DFT results

| compound | space group | case | functional | remark | result |
|---|---|---|---|---|---|
| CoGaO3 | P63/mmc | - | GGA-PBEsol | doubtful: two programs disagree under PBEsol | theoretical bandgap energy 0.77 eV |
| ScMn2Al4 | I4/mmm | on the lattice of ScMn2Ga4 | GGA-PBEsol | - | electronic density of states near the Fermi level (within about 0.2 eV) 0.531 states/eV per atom; spin polarization around the Fermi energy -7.59 %; Voigt–Reuss–Hill shear modulus 79.05 GPa; Young's modulus E in the Hill approximation 196.6 GPa; elastic tensor component C11 218.2 GPa; elastic tensor component C12 128.0 GPa |